Calculated properties

We ran optB88-vdW//rev-vdW-DF2 on Al(N(CH3)2)2 adsorbed on Al-terminated θ-CuAl2(001) precovered with 13.7 O per nm² (1.46 nm² cell) (remark: the same calculation in rev-vdW-DF2 missed its lab check on clean surfaces; the surface itself rearranges; the layer rearranges into a lower form than its reference; may include a further rebuilding of the surface) and found that its E_f (vs. Al(s), CH4(g), NH3(g), H2(g)) is 0.09 eV and its adsorption energy penalty vs. the clean surface (positive = weaker binding) is -1.03 eV.